Formula & Symmetry & System & Method & Remark & Energy of substitution [eV] \\
\hline
InFeMn₇Nb₃ & P3m1 & Sc replacing Nb (Sc_Nb) (next to 3 In, 12 Mn and 1 Nb), 1/9 substitution & r²SCAN+SOC & - & 0.00 \\
Al₃Ta₅C & P-31m & Zn replacing Al (Zn_Al), 1/18 substitution & BEEF-vdW & doubtful: it includes the strain energy of another functional's geometry & 0.74 \\
Co₄RuNb & F-43m & Ta replacing Nb (Ta_Nb), 1/4 substitution & HSE06 & doubtful: it includes the strain energy of another functional's geometry & -0.13 \\
In₃Pt₂ & P-3m1 & Ru replacing In (Ru_In) (6-fold site), 1/18 substitution & r2SCAN & doubtful: it includes the strain energy of another functional's geometry & 2.68 \\
ScAu2AgGa2 & P-3m1 & Hf substituting for Sc, 1 in 6 & HSE06 & - & 0.87 \\
Bi₂Ge₃O₉ & P6₃/m & B replacing Ge (B_Ge), 1/6 substitution & HSE06 & - & 0.39 \\
HfTi2SiO8 & Cmm2 & Bi substituting for Ti (site 2 of 2), 1 in 4 & PBEsol & - & 7.49 \\
ZnCdS₂ & Pmm2 & P replacing S (P_S) (next to 4 Cd), 1/12 substitution & r2SCAN & - & 2.54 \\
Pd₄Sr₂Ge₃Si & P-4m2 & Cu replacing Pd (Cu_Pd) (site 3 of 3), 1/16 substitution & SevenNet-l3i5 (machine-learned potential) & - & 0.85 \\
AuGaSe2 & P42/m & As substituting for Se, 1 in 16 & AM05 & doubtful: it includes the strain energy of another functional's geometry & 1.90 \\
ScAlO3 perovskite & Pnma & Hf substituting for Al, 1 in 8 & r2SCAN & - & 2.08 \\
CaCsHF₂ & P4/mmm & Na replacing Ca (Na_Ca), 1/6 substitution & r2SCAN & - & 4.53 \\